Calculated properties

When Eu5Ga2B8 (europium gallium boride) (space group #127) is calculated with PBE+U, the maximum atom-resolved spin moment is 6.800 μ_B.